First-principles data

DFT-LDA predicts that ordered NiGe0.5Si0.5(010) surface in Pmn2_1, #31 (film 10.7 angstroms in thickness) (remark: doubtful) has a DOS within ~0.2 eV of E_F of 0.456 states/eV per atom. LAK predicts that nitrogen incorporated on the carbon sublattice (site 1 of 2) in Si2CGe in P3m1, #156 (substitution level 1/8) (remark: doubtful) has a DOS within ~0.4 eV of E_F of 0.142 states/eV per atom.